Computed values

At the LAK on r2SCAN geometries level, an O atom (bonded to 1 In and 2 Ga; 3.67 Å from the defect) at an O vacancy (charge 0; the missing O was bonded to 2 Ga and 1 Zn; nearest metals Zn at 1.4 Å, Ga at 1.7 Å, Ga at 2.8 Å, Ga at 3.6 Å and In at 3.7 Å) in low-density amorphous InGaZnO4 (5.24 g/cm³) (remark: such values missed their lab check; a learned potential made the glass) shows a C_Q(¹⁷O) of 4.27 MHz.